Calculated properties

Formula	Symmetry	Theory	Result
Pt5Pd2Ti2	C2/m	DFT (r2SCAN)	mean atoms-in-molecules (AIM) charge on Ti 1.64 e; mean atoms-in-molecules (AIM) charge on Pd -0.19 e; mean atoms-in-molecules (AIM) charge on Pt -0.58 e
PtRbP	P-6m2	r2SCAN+rVV10	mean atoms-in-molecules (AIM) charge on Rb 0.75 e; mean atoms-in-molecules (AIM) charge on Pt -0.61 e; mean atoms-in-molecules (AIM) charge on P -0.15 e
Ni2LaAs2	P4/nmm	DFT (r2SCAN)	mean atoms-in-molecules (AIM) charge on La 1.56 e; mean atoms-in-molecules (AIM) charge on Ni -0.13 e; mean atoms-in-molecules (AIM) charge on As -0.65 e
AlCa2GeAs	P21/m	DFT (r2SCAN)	mean atoms-in-molecules (AIM) charge on Ca 1.41 e; mean atoms-in-molecules (AIM) charge on Al 1.62 e; mean atoms-in-molecules (AIM) charge on Ge -2.39 e; mean atoms-in-molecules (AIM) charge on As -2.06 e
BaMg7Ag5	Imm2	DFT (r2SCAN)	mean atoms-in-molecules (AIM) charge on Ba 1.05 e; mean atoms-in-molecules (AIM) charge on Mg 1.13 e; mean atoms-in-molecules (AIM) charge on Ag -1.78 e
EuFe2Se4O12	P2/m	r2SCAN+U	mean atoms-in-molecules (AIM) charge on Eu 2.01 e; mean atoms-in-molecules (AIM) charge on Fe 1.89 e; mean atoms-in-molecules (AIM) charge on Se 2.08 e; mean atoms-in-molecules (AIM) charge on O -1.18 e
IrTh2As2	P63/mmc	DFT (r2SCAN)	mean atoms-in-molecules (AIM) charge on Th 1.89 e; mean atoms-in-molecules (AIM) charge on Ir -1.27 e; mean atoms-in-molecules (AIM) charge on As -1.26 e
Ir4RhCo5	P-1	DFT (r2SCAN)	mean atoms-in-molecules (AIM) charge on Co 0.47 e; mean atoms-in-molecules (AIM) charge on Rh -0.27 e; mean atoms-in-molecules (AIM) charge on Ir -0.52 e